DFT (r2SCAN) predicts that Ir3In7 [Im-3m, no. 229] has a permittivity at 633 nm (ε1) of 5.2 and a permittivity at 633 nm (ε2) of 11. DFT (r2SCAN) predicts that NbV3Mo2 [P4/mmm, no. 123] has a permittivity at 633 nm (ε1) of -1.7 and a permittivity at 633 nm (ε2) of 29.